HSEsol gives B<sub>2</sub>AsSb (R3m, No. 160) (+2% uniaxial strain along [0001]) a calculated lowest direct band-gap energy E<sub>dir</sub> of 2.336 eV.
r2SCAN meta-GGA predicts that Cs<sub>2</sub>ZrBr<sub>3</sub>I<sub>3</sub> (R3m, No. 160) (remark: doubtful) has an average electron effective mass of 1.55 m0.